DFT results

[unimolecular rate theory on ωB97M(2)//PBE0-D3(BJ)] gaseous MoO2Br, N2 bath gas at 100 Pa, reactant at 10 Pa (remark: the same calculation in ωB97M-V missed its lab check on main-group rates): log10 of an upper bound on the total one-step unimolecular decomposition rate in s⁻¹ (100 °C) = -41.0, log10 of an upper bound on the total one-step unimolecular decomposition rate in s⁻¹ (200 °C) = -29.7, log10 of an upper bound on the total one-step unimolecular decomposition rate in s⁻¹ (300 °C) = -22.4, log10 of an upper bound on the total one-step unimolecular decomposition rate in s⁻¹ (400 °C) = -17.4
[DFT (LDA)] Pca2₁ HfO2 with 3.12% Ca on cation sites, compensated by vacancies on 1.56% of O sites, Hf31CaO63 SQS (one configuration), (001) film strained biaxially by -1%, collective polarization reversal with role reversal of polar and spacer layers (remark: the same calculation in r2SCAN+rVV10 missed its lab check; real films switch at far lower fields): intrinsic coercive field from the path's steepest slope (forward) = 14.1 MV/cm, intrinsic coercive field from the path's steepest slope (backward) = 14.0 MV/cm
[scalar-relativistic ωB97M-V] isolated neutral In–Ta diatomic system, lowest electronic state found, relative to the separated-atom limit (remark: not checked against measurements): interaction energy (0.9 Å apart) = 428.0 eV, interaction energy (1 Å apart) = 268.7 eV
[transition-state theory on rev-vdW-DF2//r2SCAN+rVV10] clean TiN(100), bis(ethylcyclopentadienyl)ruthenium adsorbed on a full inhibitor layer of trimethoxy(phenyl)silane (bound by SiPh(OMe)3 → SiC8H11O2* + CH3O*; 1.1 per nm²), less one molecule per cell,, surface cell area 1.78 nm² (remark: not checked against measurements; with estimated vibrations): Arrhenius activation energy of molecular desorption (250 °C) = 0.96 eV, log10 of the rate constant of molecular desorption in s⁻¹ (150 °C) = 6.7, log10 of the rate constant of molecular desorption in s⁻¹ (250 °C) = 9.0, log10 of the rate constant of molecular desorption in s⁻¹ (350 °C) = 10.4